Simulation summary

crystal; space group; functional; total magnetic moment per atom [Bohr magnetons per atom]
In₄CoBa; Pmma, orthorhombic; r2SCAN; 0.00
La11Ni4Zn9; Cmmm; r2SCAN; 0.02
UAgLiCl₆; P-31c, trigonal; r²SCAN+U; 0.22
Sc5Te; Cm; r2SCAN; 0.00
VInO₂; C2/m, monoclinic; r²SCAN+U; 0.00
Sr₃GeN; Pm-3m, cubic; r²SCAN+rVV10; 0.11
BiFe₄As₁₂; Im-3, cubic; r2SCAN; 0.00
AuCuPd₁₄; Amm2, orthorhombic; r2SCAN; 0.31
AgCo₄Sc; F-43m, cubic; r2SCAN; 1.02
CrPd₂Se₆; C2/m, monoclinic; r²SCAN+rVV10; 0.31
Mn₄WNb; P-3m1, trigonal; r2SCAN; 0.00
InPdLa₂O₆; P2₁/c, monoclinic; r2SCAN; 0.00
Al₃AuHf₂; R-3m, rhombohedral; r2SCAN; 0.11
Zr6VSb2; P-62m; r2SCAN; 0.00
Ru₅CrHf₆; Immm, orthorhombic; r2SCAN; 0.15
IrVNb₂; P4₂/mmc, tetragonal; r2SCAN; 0.00
RbNiS₂O₆; R-3, rhombohedral; r²SCAN+U; 0.10
FeCs₂F₅; P4/mmm, tetragonal; r²SCAN+U; 0.00
GaFe₂Y₆; Immm, orthorhombic; r2SCAN; 0.00
Al₂Ni₂Se₅; P-3m1, trigonal; r²SCAN+rVV10; 0.00
CuTlLiF₆; C2/c, monoclinic; r²SCAN+U; 0.00
Be₂ZnCsF₈; R-3, rhombohedral; r2SCAN; 0.08
Co₃TiSc₂; Cmmm, orthorhombic; r2SCAN; 0.21
CrMg₆O₈; Fm-3m, cubic; r²SCAN+U; 0.13